Calculated properties

r2SCANh run on KZr2N3 (I4/mmm) finished: calculated E_gap = 2.20 eV
r²SCAN run on CuV2O5 (P1, triclinic) finished: calculated E_gap = 0.69 eV
HSE06 run on zircon-type hafnium silicate finished: calculated E_gap = 7.28 eV [experimental value: HfSiO4 (amorphous): band gap = 6.0 eV]
HSE06 run on BeSi4O9 (C2, monoclinic) finished: calculated E_gap = 7.63 eV